CCSD(T)//ωB97X-D3(BJ) run on O⁻ + LaF⁺ ion-pair channel of gas-phase LaOF under electron impact (remark: not checked against measurements) finished: thermodynamic threshold (T = 0 K) = 11.59 eV
r²SCAN-D4//ωB97X-D3(BJ) run on the gas-phase dissociative ionization e⁻ + AsH2(NMe2) → AsH(NMe2)⁺ + H + 2 e⁻ (remark: not checked against measurements) finished: thermodynamic threshold (T = 0 K) = 9.56 eV